DFT (LDA) predicts that ordered BaMo0.5W0.5O4 (I-4, No. 82) has a BaMoO4–BaWO4 mixing energy (I41/a endmembers as reference) of 0.123 meV atom⁻¹.